| Crystal | Symmetry | System | Theory | Result |
|---|---|---|---|---|
| Li3Ir | Fm-3m | (311) surface | r2SCAN meta-GGA | work function 2.64 eV |
| Gd<sub>3</sub>SbO<sub>7</sub> | Cmcm, #63 | - | r2SCAN, with HSE06's ε∞ | highest vibration at Γ, with the longitudinal shift 770 cm⁻¹; width of negative permittivity between 770 and 1250 cm⁻¹ 0 cm⁻¹ |